DFT results

Q: What does HSE06+D3(BJ) give for neutral interstitial In (In_i) in In4SSe3 (Imm2) (32-atom host supercell)?
A: The theoretical E_LUMO − E_HOMO is 0.000 eV.

Task: estimate the BEEF-vdW result for Al2Au6Cu (Fmmm).
Answer: DOS within ~0.2 eV of E_F 0.283 states/eV per atom

Task: estimate the DFT (LDA) result for Cu substituting for Ir (site 2 of 5) in Ru9Ir5 (P3m1) (20% Cu).
Answer: DOS within ~0.4 eV of E_F 0.862 states/eV per atom

Task: estimate the SevenNet-l3i5+D3(BJ) (machine-learned potential) result for a Bi-on-Se substitution (Bi_Se) (site 3 of 4) in In8SSe4Te3 (P3m1) (on 1 of 12 sublattice sites).
Answer: ΔE_sub 1.4 eV

Q: What does DFT (r2SCAN) give for the (100) surface plane of CdPb4S5 (Immm) (d_slab = 4.1 Å)?
A: The film thickness t from the outermost nuclear positions is 2.916 Å and the shortest nearest-neighbor distance is 2.452 Å.

Task: estimate the PBEsol+DMFT result for Co3Nb (Fmmm).
Answer: maximum dynamically screened moment of a d shell in the paramagnetic state 0.465 μB, maximum instantaneous local moment of a d shell 1.733 μB and mass enhancement m*/m 1.721

Task: estimate the DFT-PBEsol result for a Cu-on-Pt substitution (Cu_Pt) in MgCu2-type BaPt2 (on 1 of 16 sublattice sites).
Answer: DOS within ~0.4 eV of E_F 0.470 states/eV per atom

Q: What does r²SCAN-L give for C14FHf3Mo3Zr9 (Cm)?
A: The DOS within ~0.4 eV of E_F is 0.275 states/eV per atom.

Task: estimate the PET-OMAD-S (machine-learned potential) result for Al6Hf5NbPd4 (Amm2).
Answer: ΔE_f -0.5 eV per atom

Q: What does HISS give for the (11-20) surface of NaIrS2 (P-3m1) (7.3 Å film)?
A: The theoretical band gap is 1.7 eV.

Q: What does AM05 give for a Co-on-Fe substitution (Co_Fe) (site 1 of 2) in Fe2Yb (P63/mmc) (dopant: Co, 12.5%) (remark: 4f moments left out)?
A: The DOS within ~0.4 eV of E_F is 1.198 states/eV per atom, the spin polarization near the Fermi level is -33.36 %, the total spin moment m_s of the cell is 13.76 μB and the largest local spin magnetic moment μ_spin is 1.894 μB.

Q: What does optPBE-vdW give for a Pb-on-Mo substitution (Pb_Mo) in molybdenum mononitride (P3m1) (on 1 of 18 sublattice sites)?
A: The DOS within ~0.4 eV of E_F is 0.541 states/eV per atom.

Q: What does DFT (r2SCAN) give for the (100) surface plane of Mo2NbV6 (C2/m) (d_slab = 9.1 Å)?
A: The γ_surf is 2.9 J/m^2.

Task: estimate the hybrid DFT (HSE06) result for the (100) surface plane of Li2N5Ta3 (C2/m) (d_slab = 9.7 Å) (remark: doubtful: it includes the strain energy of another functional's geometry).
Answer: γ_surf 1.7 J/m^2

Q: What does vdW-DF3-opt1 give for the (100) surface plane of Ca2MgSe3 (Immm) (d_slab = 4.0 Å)?
A: The theoretical band gap is 2.2 eV.

Q: What does DFT (r2SCAN) give for Nb14SnV (P4/mmm)?
A: The DOS within ~0.4 eV of E_F is 1.107 states/eV per atom.